Simulation summary

With r²SCAN+rVV10, we obtain for Rb4SmTm3Se8 (space group R-3m) a nearest neighbours (Tm–Se) of 2.84 Å, a nearest neighbours (Sm–Se) of 2.91 Å and a nearest neighbours (Rb–Se) of 3.35 Å.

With r²SCAN, we obtain for Pt2Ge3 (space group Pnma) a nearest neighbours (Pt–Ge) of 2.50 Å and a nearest neighbours (Ge–Ge) of 2.52 Å.